When the first intermediate in the aqueous cleavage of the Ga-O bond of [Ga(OH)3-OSi(OH)3]⁻ (a cluster model of a silicate of Ga) by H2O2 (keeping its O-O bond) (3 further explicit waters, etchant at 1 mol/L, a path on which the metal first binds the new group; at this point: with the bond whole and a new group other than water on the metal) is calculated with B3LYP-D4/C-PCM, the Ga-O distance (bond to the leaving group) is 1.847 Å.
We ran B3LYP-D4/C-PCM on the first transition state for Ga-O bond cleavage by F⁻ in the Ga2O3 cluster model GaF2(H2O)-OGa(OH)2(H2O) in water (3 further explicit waters, etchant at 1 mol/L, a path on which the metal first binds the new group; at this point: Ga-F forms) and found that its Ga-O distance (bond to the leaving group) is 1.902 Å, its magnitude of the imaginary frequency is 107 cm-1, its Ga-F distance (forming bond) is 2.604 Å and its angle between the forming bond and the bond to the leaving group is 64 degrees.
When gaseous Ga(OH2)⁻ (triplet, in loosely held pieces, anion of: aquagallium) is calculated with ωB97X-D3(BJ), the Ga-O distance is 3.621 Å.
When gaseous Ga(O)Me⁻ (doublet, anion of: methyloxogallium) is calculated with ωB97X-D3(BJ), the Ga-O distance is 1.715 Å, the Ga-C distance is 2.052 Å and the C-Ga-O angle is 126 degrees.
When the second intermediate in the aqueous cleavage of the Ga-O bond of Ga(OH)2(H2O)-OSi(OH)3 (a cluster model of a silicate of Ga) by HCl (3 further explicit waters, etchant at 1 mol/L, its parts already together, a path on which the metal first binds the new group; at this point: with the bond whole and a new group other than water on the metal) is calculated with B3LYP-D4/C-PCM, the Ga-O distance (bond to the leaving group) is 1.947 Å, the Ga-Cl distance (new bond) is 2.199 Å and the angle between the new bond and the bond to the leaving group is 107 degrees.
When the intermediate in the aqueous cleavage of the Ga-O bond of Ga(OH)2(H2O)-OSn(OH)3 (a cluster model of an oxide of In, Ga, Zn or Sn, such as IGZO or ITO) by HF (3 further explicit waters, etchant at 1 mol/L, a path on which the metal first binds the new group; at this point: with the bond whole and a new group other than water on the metal) is calculated with B3LYP-D4/C-PCM, the Ga-O distance (bond to the leaving group) is 1.892 Å, the Ga-F distance (new bond) is 1.819 Å and the angle between the new bond and the bond to the leaving group is 107 degrees.
We ran B3LYP-D4/C-PCM on the first transition state in the aqueous cleavage of the Ga-O bond of Ga(OH)2(H2O)-OZn(OH)(H2O)2 (a cluster model of an oxide of In, Ga, Zn or Sn, such as IGZO or ITO) by F⁻ (3 further explicit waters, etchant at 1 mol/L, a path on which the metal first binds the new group; at this point: Ga-F forms) and found that its Ga-O distance (bond to the leaving group) is 1.896 Å, its magnitude of the imaginary frequency is 76 cm-1, its Ga-F distance (forming bond) is 2.610 Å and its angle between the forming bond and the bond to the leaving group is 83 degrees.
We ran B3LYP-D4/C-PCM on the second transition state for Ga–O bond cleavage in GaF2(H2O)-OGa(OH)2(H2O) (Ga2O3 cluster model) by HCl in aqueous solution (3 further explicit waters, etchant at 1 mol/L, its parts already together, a path on which the metal first binds the new group; at this point: Ga-O breaks) and found that its Ga-O distance (bond to the leaving group) is 2.654 Å and its magnitude of the imaginary frequency is 115 cm-1.
When the first transition state for Ga-O bond cleavage by F⁻ in the Ga2O3 cluster model Ga(OH)2(H2O)-OGa(OH)2(H2O) in water (3 further explicit waters, etchant at 1 mol/L, a path on which the metal first binds the new group; at this point: Ga-F forms) is calculated with B3LYP-D4/C-PCM, the Ga-O distance (bond to the leaving group) is 1.898 Å, the magnitude of the imaginary frequency is 117 cm-1, the Ga-F distance (forming bond) is 2.562 Å and the angle between the forming bond and the bond to the leaving group is 81 degrees.
We ran B3LYP-D4/C-PCM on the second transition state in the aqueous cleavage of the Ga-O bond of Ga(OH)2(H2O)-OGa(OH)2(H2O) (a cluster model of Ga2O3) by NH2OH (by its O) (3 further explicit waters, etchant at 1 mol/L, a path on which the metal first binds the new group; at this point: 2 H transfers) and found that its Ga-O distance (bond to the leaving group) is 1.839 Å and its magnitude of the imaginary frequency is 770 cm-1.
We ran B3LYP-D4/C-PCM on the third transition state in the aqueous cleavage of the Ga-O bond of [Ga(OH)3-OSi(OH)3]⁻ (a cluster model of a silicate of Ga) by HF (3 further explicit waters, etchant at 1 mol/L, a path on which the metal first binds the new group; at this point: Ga-O breaks) and found that its Ga-O distance (bond to the leaving group) is 2.688 Å and its magnitude of the imaginary frequency is 43 cm-1.
When the intermediate in the aqueous cleavage of the Ga-O bond of Ga(OH)2(H2O)-OIn(OH)2(H2O) (a cluster model of an oxide of In, Ga, Zn or Sn, such as IGZO or ITO) by HCl (3 further explicit waters, etchant at 1 mol/L, its parts already together, a path on which the metal first binds the new group; at this point: with the bond whole and a new group other than water on the metal) is calculated with B3LYP-D4/C-PCM, the Ga-O distance (bond to the leaving group) is 1.887 Å, the Ga-Cl distance (new bond) is 2.224 Å and the angle between the new bond and the bond to the leaving group is 107 degrees.